## rhombohedral cesium rubidium copper antimonide (Cs$_4$RbCuSb$_2$) [R$\bar{3}$m, No. 166]
r2SCAN+rVV10 results
average volume per atom: 42.6 A^3/atom

## Al2BP3, (100) film, about 7 Å thick (on the ordered crystal's own axes), with As for the outermost P
HSE06 results
computed band-gap energy: 1.36 eV

## triclinic Sr$_4$Pd$_6$Cu$_2$SnSb$_7$ [P1, No. 1], closely spaced impurity pair
PBEsol results
remark: doubtful: the cells may differ in a second way, such as a distortion that only some of them made, so their differences needn't come from the stated change
defect–defect interaction energy (negative if attractive): -0.117 eV

## tetragonal titanium tantalum nitride (Ti$_4$TaN$_4$) [I4/m, No. 87], (100) surface plane, 13.3 Å thick layer
r2SCAN results
electron work function: 2.89 eV

## orthorhombic Pb$_2$SBr$_2$ [Cmcm, No. 63]
rev-vdW-DF2 results
computed E$_g$ (direct): 1.779 eV

## Ag2Cu3, (101) film, about 8 Å thick, with Ti for the outermost Ag
HSE12 results
total magnetic moment per atom: 0.31 μ_B/atom

## hexagonal HfTiAsP [P6$_3$mc, No. 186], neutral vacant titanium site (Va$_{\mathrm{Ti}}$), 32 atoms/cell
r2SCAN results
average outward displacement of the defect's nearest neighbors: -0.035 Å
largest displacement magnitude among host-lattice atoms: 0.068 Å

## orthorhombic Nb-Pt-Rh compound Nb$_2$PtRh$_5$ [Fmm2, No. 42], closely spaced impurity pair
AM05 results
remark: doubtful: it includes the strain energy of another functional's geometry
defect–defect interaction energy (negative if attractive): 0.085 eV

## CdSnWO6 [P42nm], neutral O vacancy (3-fold site), 36-atom cell, from the pure elements
r2SCAN+D3(BJ)-ATM results
defect formation energy: 3.60 eV

## K5AuBi2 [R-3m]
HSE06 results
computed widest DOS gap near the Fermi level E$_F$: 0.862 eV
computed energy gap between occupied and unoccupied states: 0.862 eV

## monoclinic yttrium scandium aluminum nitride (YSc$_4$AlN$_6$) [C2/m, No. 12], (100) surface plane, 14.2 Å thick layer
HISS results
remark: doubtful: it includes the strain energy of another functional's geometry
specific surface energy: 3.06 J/m2

## tetragonal Cu$_3$AsS$_4$ [I$\bar{4}$2m, No. 121], substitutional nickel impurity at the copper site (Ni$_{\mathrm{Cu}}$) (site 1 of 2), 1 in every 15 substituted
PBEsol results
substitutional energy: 0.00 eV

## hexagonal Mg-Au-Bi compound Mg$_6$AuBi$_2$ [P$\bar{6}$2m, No. 189], neutral magnesium-on-bismuth antisite defect (Mg$_{\mathrm{Bi}}$), 27 atoms/cell
SCAN results
N(E) within ~0.4 eV of E$_F$: 0.291 states/eV per atom

## trigonal potassium copper iridium hydride (K$_2$CuIrH$_6$) [P$\bar{3}$m1, No. 164]
HSEsol results
computed band-gap energy: 3.15 eV

## trigonal hafnium titanium molybdenum nitride (HfTi$_2$MoN$_4$) [P$\bar{3}$m1, No. 164]
r2SCAN+SOC results
N(E) within ~0.4 eV of E$_F$: 0.446 states/eV per atom

## trigonal rubidium chromium vanadium chloride (RbCrVCl$_6$) [P312, No. 149]
r2SCAN results
ΔE$_f$: -1.78 eV per atom

## tetragonal Hf-Ta-Al compound HfTa$_2$Al$_2$ (101) [P4/mbm, No. 127], 10.8 Å thick layer
BLYP results
N(E) within ~0.2 eV of E$_F$: 0.750 states/eV per atom

## ZnO2 [Pa-3], Ga substituting for Zn, 1 in 16
r2SCAN+D4 results
remark: doubtful: a missing or small moment may come from starting with too little spin, or none
substitutional energy: 1.16 eV

## monoclinic magnesium hafnium zirconium nitride (Mg$_3$Hf$_2$ZrN$_6$) [C2/m, No. 12]
PET-OMat-S (machine-learned potential) results
ΔE$_f$: -1.50 eV per atom

## tetragonal HfZr$_3$CN$_3$ (110) [P4mm, No. 99], 9.1 Å thick layer
HSE06 results
electron work function: 2.20 eV

## monoclinic Ti-Ag-Cu-Al compound TiAg$_2$Cu$_3$Al$_4$ [Cm, No. 8]
r2SCAN results
average volume per atom: 15.1 A^3/atom

## monoclinic potassium sodium gold oxide (K$_2$Na$_3$AuO$_4$) [C2/m, No. 12], neutral interstitial potassium (K$_{\mathrm{i}}$), 30 atoms/cell
DD-r2SCANH results
remark: doubtful
computed widest DOS gap near the Fermi level E$_F$: 2.790 eV

## delafossite AgAlO2 [R-3m]
BEEF-vdW results
absorption edge at α = 10 μm⁻¹: 3.151 eV
optical reflectance for 589 nm light: 19.61 %
n(589 nm): 2.590
extinction coefficient at 589 nm: 0.000
n(193 nm): 0.931
extinction coefficient at 193 nm: 0.804

## orthorhombic barium strontium germanide (BaSrGe$_3$) [Cmcm, No. 63], (001) surface plane, 10.5 Å thick layer
HSE06 results
N(E) within ~0.2 eV of E$_F$: 0.328 states/eV per atom